First-principles data

We ran transition-state theory on rev-vdW-DF2//r2SCAN+rVV10 (no better than guessing on published processes) on the initial uptake of MoCl5 after the inhibitor diethyl disulfide (100 Pa; a full layer wherever it stays) on bare W(110) versus amorphous Si3N4 with 4.3 NH2 and 4.3 NH per nm² (precursor at 10 Pa) (remark: this method missed its lab check on sticking probabilities; first steps on ideal surfaces, not a film's selectivity; one patch of a glass that a learned potential made; the slab has a lower form; this approach missed its lab check on selectivity; uptake on Si3N4 may be too high; uptake on W(110) is rough) and found that its log10 of the uptake rate ratio of W(110) to Si3N4 at 250 °C is 0.0 and its log10 of the uptake rate ratio of W(110) to Si3N4 at 400 °C is 0.5.